When Hf2CdN (P63/mmc, No. 194) is calculated with r2SCAN, the bulk modulus B is 144 GPa.
We ran r2SCAN on Sr6NiZn2 (I4/m) and found that its mass per unit volume is 3.59 g cm⁻³, its E_coh per atom is 2.06 eV per atom and its DOS at the Fermi level is 0.71 per eV per atom.